Computed values

[r²SCAN] trigonal SrTlNaF6 [P-31c]: hole effective mass in the ab plane = 17 mₑ, effective mass of holes in the c direction = 11 mₑ
[r2SCAN+rVV10] RaCuCmS3 [Cmcm]: m_h* (∥ a) = 0.76 mₑ, effective mass of holes in the c direction = 2.0 mₑ, hole effective mass along the b axis = 2.4 mₑ
[r2SCAN+rVV10] Ba2BiBr [R-3m]: hole effective mass in the ab plane = 1.5 mₑ, effective mass of holes in the c direction = 2.4 mₑ
[r²SCAN] monoclinic CmSbO4 [P2_1/c]: hole effective mass along the b axis = 10 mₑ, m_h* (8° from a) = 24 mₑ
[r2SCAN+rVV10] Rb2MnNp3S8 [R3m]: hole effective mass in the ab plane = 2.4 mₑ, effective mass of holes in the c direction = 14 mₑ
[r2SCAN+U] trigonal Al2CoLa3O9 [P-3m1]: hole effective mass in the ab plane = 5.4 mₑ, effective mass of holes in the c direction = 4.5 mₑ
[r2SCAN+U+rVV10] V3TeI4Br3 [P1]: hole effective mass at 19° from the normal to the ab plane = 1.5 mₑ, hole effective mass at 14° from the b axis = 2.5 mₑ, valence-band hole effective mass at an angle of 18° to the reciprocal axis a* = 7.8 mₑ
[r²SCAN] orthorhombic Ca5BC4Cl3 [Cmcm]: m_h* (∥ a) = 0.82 mₑ